ωB97X-D3(BJ) predicts that the pre-reaction complex of the gas-phase protolysis Ta(OH)2Cl3 + H2O → Ta(OH)3Cl2 + HCl (total electron spin 0) has a distance between the Ta and Cl atoms whose bond is broken in the reaction of 2.37 Å, a Ta–Cl Mayer BO (bond cleaved in the reaction) of 0.98, a distance between the H and O atoms whose bond is broken in the reaction of 0.97 Å, a H–O Mayer BO (bond cleaved in the reaction) of 0.95, a Ta–O distance (bond formed in the reaction) of 2.31 Å and a MBO of the Ta–O bond that forms in the reaction of 0.37.

ωB97X-D3(BJ) gives Ta(CH3O)2Cl3 + CH3OH → Ta(CH3O)3Cl2 + HCl (gas-phase protonolysis) a bond length r(Ta–Cl) (reactant 1, reacting bond) of 2.30 Å, a BO_Mayer(Ta–Cl) of the reacting bond in reactant 1 of 1.12, a Hirshfeld partial charge on the Ta atom of the first reactant of 0.69 e, a d(H–O) of the reacting bond in the second reactant of 0.96 Å and a Mayer bond order of the second reactant's reacting hydrogen–oxygen bond of 0.98.

ωB97X-D3(BJ) gives vapor-phase SiCl2 insertion into a bond of Ta(CH3)3Cl2 producing Ta(SiCl3)(CH3)3Cl a bond length r(Ta–Cl) (reactant 1, reacting bond) of 2.33 Å, a BO_Mayer(Ta–Cl) of the reacting bond in reactant 1 of 1.11 and a Hirshfeld partial charge on the Ta atom of the first reactant of 0.68 e.